Co5Zr [F-43m] by HISS -> calculated electronic band gap 0.00 eV
BiBr3 (bismuth(III) bromide) [P21/c], -0.5% uniaxial strain along [010] by PBE0@PBE -> calculated electronic band gap 4.13 eV
C14H8ClNO2 [P212121], at 4.5 GPa by DFT-LDA -> calculated electronic band gap 1.54 eV
Cd2Sn5S7 [R3m] by HSE -> calculated electronic band gap 0.34 eV